Computed values

indium monoarsenide (F4̄3m), relaxed shear on the (111) plane in the [112̄] direction at a fixed hydrostatic pressure of −2 GPa, stress and strain measured from equilibrium at that pressure | DFT-r2SCAN | shear stress based on instantaneous area at a shear strain γ of 42% 4.20 GPa | shear stress based on instantaneous area at a shear strain γ of 45.5% 4.15 GPa | shear stress based on instantaneous area at a shear strain γ of 49% 4.03 GPa
Co (Fm-3m), in shear on (111) along [-1-12], other stresses relaxed | RPBE (remark: past the first instability in PBEsol) | shear stress based on instantaneous area at a shear strain γ of 38.5% 14.2 GPa
copper dialuminide (I4/mcm), C16 phase, pure shear stress on the (110) plane in the [001] direction | DFT-PBEsol | shear stress based on instantaneous area at a shear strain γ of 21% 7.05 GPa
disilicon dinitride oxide (Cmc2₁), sinoite, c < b < a, (100) plane sheared along [001], other stress components allowed to relax | DFT-r2SCAN | shear stress based on instantaneous area at a shear strain γ of 21% 13.7 GPa | shear stress based on instantaneous area at a shear strain γ of 24.5% 15.9 GPa | shear stress based on instantaneous area at a shear strain γ of 28% 17.9 GPa | shear stress based on instantaneous area at a shear strain γ of 31.5% 19.1 GPa | shear stress based on instantaneous area at a shear strain γ of 32.4% 19.2 GPa | shear stress based on instantaneous area at a shear strain γ of 33.2% 19.2 GPa
Ti₂AlC (P6₃/mmc), MAX phase, shear on the (101̄0) plane in the [1̄21̄0] direction, all other stress components relaxed | DFT-r2SCAN | shear stress based on instantaneous area at a shear strain γ of 1.4% 1.81 GPa | shear stress based on instantaneous area at a shear strain γ of 3.5% 4.50 GPa | shear stress based on instantaneous area at a shear strain γ of 7% 8.85 GPa | shear stress based on instantaneous area at a shear strain γ of 10.5% 12.9 GPa | shear stress based on instantaneous area at a shear strain γ of 14% 16.4 GPa | shear stress based on instantaneous area at a shear strain γ of 17.5% 19.0 GPa
zirconium(IV) carbide (Fm3̄m), fully relaxed (110)[11̄0] shear deformation | RPBE (remark: past the first instability in r2SCAN) | shear stress based on instantaneous area at a shear strain γ of 14% 20.1 GPa | shear stress based on instantaneous area at a shear strain γ of 17.5% 23.1 GPa | shear stress based on instantaneous area at a shear strain γ of 21% 25.2 GPa | shear stress based on instantaneous area at a shear strain γ of 24.5% 26.2 GPa | shear stress based on instantaneous area at a shear strain γ of 28% 26.6 GPa | shear stress based on instantaneous area at a shear strain γ of 31.5% 25.9 GPa
gallium mononitride (P6₃mc), periodically ordered alloy containing 1 In_Ga per 4 Ga lattice sites, wurtzite phase, neutral P3m1 Ga₃InN₄ cell with complete (0001) layers of In, sheared on the (101̄0) plane in the [1̄21̄0] direction, remaining stresses relaxed to zero | RPBE | shear stress based on instantaneous area at a shear strain γ of 21% 13.5 GPa | shear stress based on instantaneous area at a shear strain γ of 24.5% 14.3 GPa | shear stress based on instantaneous area at a shear strain γ of 28% 14.5 GPa | shear stress based on instantaneous area at a shear strain γ of 31.5% 14.1 GPa
barium metatitanate (P4mm), tetragonal perovskite, sheared along [101] on the (010) plane, otherwise stress-free | DFT-r2SCAN (remark: in r2SCAN the structure is unstable, or nearly so, even before it's strained; the structure may change to another form before the highest stress) | shear stress based on instantaneous area at a shear strain γ of 31.5% 11.7 GPa | shear stress based on instantaneous area at a shear strain γ of 35% 12.2 GPa | shear stress based on instantaneous area at a shear strain γ of 35.9% 12.3 GPa
CoSn (P6/mmm), CoSn-type crystal, [1̄21̄0] shear loading on (0001), cell otherwise free to relax | RPBE | shear stress based on instantaneous area at a shear strain γ of 21% 9.83 GPa | shear stress based on instantaneous area at a shear strain γ of 24.5% 10.1 GPa | shear stress based on instantaneous area at a shear strain γ of 28% 10.2 GPa | shear stress based on instantaneous area at a shear strain γ of 31.5% 10.0 GPa | shear stress based on instantaneous area at a shear strain γ of 35% 9.70 GPa
CuBe (Pm3̄m), fully relaxed (112)[1̄1̄1] shear deformation | DFT-r2SCAN | shear stress based on instantaneous area at a shear strain γ of 17.5% 3.94 GPa | shear stress based on instantaneous area at a shear strain γ of 21% 4.36 GPa
Ge (Fd-3m), ordered alloy with Se on 1 of 16 Ge sites, neutral Ge15Se cell of symmetry F-43m, in shear on (111) along [11-2], other stresses relaxed | DFT-r2SCAN | shear stress based on instantaneous area at a shear strain γ of 21% 3.42 GPa | shear stress based on instantaneous area at a shear strain γ of 24.5% 3.92 GPa | shear stress based on instantaneous area at a shear strain γ of 28% 4.30 GPa | shear stress based on instantaneous area at a shear strain γ of 31.5% 4.57 GPa | shear stress based on instantaneous area at a shear strain γ of 35% 4.68 GPa | shear stress based on instantaneous area at a shear strain γ of 35.9% 4.69 GPa
barium difluoride (Fm3̄m), cubic fluorite, shear plane (111), shear direction [112̄], all other σij = 0 | RPBE | shear stress based on instantaneous area at a shear strain γ of 21% 4.27 GPa | shear stress based on instantaneous area at a shear strain γ of 24.5% 4.76 GPa | shear stress based on instantaneous area at a shear strain γ of 26.7% 4.83 GPa
Ni₂Al₃ (P3̄m1), D5₁₃, shear plane (112̄0), shear direction [0001], other five stress components held at zero | DFT-r2SCAN (remark: the indices depend on the axes' setting, which may be turned 180° about c from the usual one) | shear stress based on instantaneous area at a shear strain γ of 1.4% 1.45 GPa | shear stress based on instantaneous area at a shear strain γ of 3.5% 3.56 GPa | shear stress based on instantaneous area at a shear strain γ of 7% 6.87 GPa | shear stress based on instantaneous area at a shear strain γ of 10.5% 9.87 GPa | shear stress based on instantaneous area at a shear strain γ of 14% 12.3 GPa | shear stress based on instantaneous area at a shear strain γ of 17.5% 14.0 GPa
zinc telluride (F4̄3m), fully relaxed (111)[112̄] shear deformation | RPBE | shear stress based on instantaneous area at a shear strain γ of 21% 2.45 GPa | shear stress based on instantaneous area at a shear strain γ of 24.5% 2.66 GPa | shear stress based on instantaneous area at a shear strain γ of 28% 2.83 GPa | shear stress based on instantaneous area at a shear strain γ of 31.5% 2.97 GPa | shear stress based on instantaneous area at a shear strain γ of 35% 3.09 GPa | shear stress based on instantaneous area at a shear strain γ of 38.5% 3.20 GPa
CuZn (Pm3̄m), fully relaxed (112)[1̄1̄1] shear deformation | RPBE (remark: so low a stress is rough, and there may be a later peak; past the peak, where the crystal may have given way) | shear stress based on instantaneous area at a shear strain γ of 5.2% 0.32 GPa
gallium(III) antimonide (F4̄3m), fully relaxed (111)[112̄] shear deformation | DFT-r2SCAN | shear stress based on instantaneous area at a shear strain γ of 21% 3.85 GPa | shear stress based on instantaneous area at a shear strain γ of 24.5% 4.01 GPa | shear stress based on instantaneous area at a shear strain γ of 28% 4.08 GPa | shear stress based on instantaneous area at a shear strain γ of 31.5% 4.07 GPa | shear stress based on instantaneous area at a shear strain γ of 35% 3.99 GPa
elemental ruthenium (Fm3̄m), fully relaxed (111)[1̄1̄2] shear deformation | DFT-PBEsol (remark: past the first instability in r2SCAN) | shear stress based on instantaneous area at a shear strain γ of 10.5% 18.2 GPa | shear stress based on instantaneous area at a shear strain γ of 14% 24.0 GPa | shear stress based on instantaneous area at a shear strain γ of 17.5% 28.9 GPa | shear stress based on instantaneous area at a shear strain γ of 21% 32.5 GPa | shear stress based on instantaneous area at a shear strain γ of 24.5% 33.9 GPa | shear stress based on instantaneous area at a shear strain γ of 26.2% 33.6 GPa
Sn (I41/amd), white-tin-type structure, in shear on (010) along [001], other stresses relaxed | RPBE (remark: so low a stress is rough, and there may be a later peak) | shear stress based on instantaneous area at a shear strain γ of 1.4% 0.26 GPa | shear stress based on instantaneous area at a shear strain γ of 3.5% 0.61 GPa | shear stress based on instantaneous area at a shear strain γ of 4.4% 0.72 GPa
InP (F-43m), ordered alloy with As on 1 of 8 P sites, neutral In8P7As cell of symmetry F-43m, in shear on (111) along [11-2], other stresses relaxed | DFT-r2SCAN | shear stress based on instantaneous area at a shear strain γ of 42% 4.50 GPa | shear stress based on instantaneous area at a shear strain γ of 45.5% 4.25 GPa
titanium diboride (P6/mmm), AlB₂-type crystal, [11̄00] shear loading on (0001), cell otherwise free to relax | DFT-r2SCAN | shear stress based on instantaneous area at a shear strain γ of 1.4% 3.72 GPa | shear stress based on instantaneous area at a shear strain γ of 3.5% 9.23 GPa | shear stress based on instantaneous area at a shear strain γ of 7% 18.0 GPa | shear stress based on instantaneous area at a shear strain γ of 10.5% 26.0 GPa | shear stress based on instantaneous area at a shear strain γ of 14% 32.7 GPa | shear stress based on instantaneous area at a shear strain γ of 17.5% 38.2 GPa
ruthenium monosilicide (Pm3̄m), (110)[001] shear at a constant hydrostatic pressure of 8 GPa, other stress components relaxed, stress and strain relative to the hydrostatic state | RPBE | shear stress based on instantaneous area at a shear strain γ of 1.4% 1.09 GPa | shear stress based on instantaneous area at a shear strain γ of 3.5% 2.93 GPa | shear stress based on instantaneous area at a shear strain γ of 7% 6.35 GPa | shear stress based on instantaneous area at a shear strain γ of 10.5% 9.74 GPa
titanium trialuminide (I4/mmm), D0₂₂, (010)[100] shear, other stress components relaxed | DFT-PBEsol | shear stress based on instantaneous area at a shear strain γ of 21% 20.4 GPa | shear stress based on instantaneous area at a shear strain γ of 24.5% 20.9 GPa | shear stress based on instantaneous area at a shear strain γ of 28% 20.3 GPa
carborundum (F4̄3m), fully relaxed (110)[001] shear deformation | RPBE | shear stress based on instantaneous area at a shear strain γ of 1.4% 3.30 GPa | shear stress based on instantaneous area at a shear strain γ of 3.5% 8.23 GPa | shear stress based on instantaneous area at a shear strain γ of 7% 16.4 GPa | shear stress based on instantaneous area at a shear strain γ of 10.5% 24.3 GPa | shear stress based on instantaneous area at a shear strain γ of 14% 32.0 GPa | shear stress based on instantaneous area at a shear strain γ of 17.5% 39.0 GPa
gallium monoarsenide (F4̄3m), periodically ordered alloy containing 1 Ge_Ga per 8 Ga lattice sites, electrically neutral F4̄3m cell of Ga₇GeAs₈, shear loading along [112̄] on (111), fully relaxed apart from the imposed shear | DFT-r2SCAN | shear stress based on instantaneous area at a shear strain γ of 21% 3.92 GPa | shear stress based on instantaneous area at a shear strain γ of 24.5% 4.42 GPa | shear stress based on instantaneous area at a shear strain γ of 28% 4.83 GPa | shear stress based on instantaneous area at a shear strain γ of 31.5% 5.17 GPa | shear stress based on instantaneous area at a shear strain γ of 35% 5.40 GPa | shear stress based on instantaneous area at a shear strain γ of 38.5% 5.57 GPa